Calculated properties

Compound & Case & Method & Remark & Lowest resonance frequency of phonon scattering from scattering phase shifts, sharp and broad resonances alike [THz] \\
\hline
w-aluminium nitride & substitutional Ce impurity at the Al site (CeAl), charge state q = 0, spin S = 1/2 & HSE06 (partly with r2SCAN force constants) + T-matrix & not checked against measurements; leaves out scattering by the defect's spin or reorientation & 2.9 \\
c-boron monophosphide & substitutional Mo impurity at the B site (MoB), q = +1, 2 unpaired spins & HSE06 (partly with r2SCAN force constants) + T-matrix & not checked against measurements; leaves out scattering by the defect's spin or reorientation; from a small supercell, whose images affect the defect strongly & 3.0 \\
4H-carborundum & substitutional Ga impurity at the Si site (GaSi), 4H, hexagonal Si site, charge state -1 & HSE06 (partly with r2SCAN force constants) + T-matrix & not checked against measurements; the defect's scattering is probably a little low; a charged defect's resonance can depend on the cell's size; from a small supercell, whose images affect the defect strongly & 6.1 \\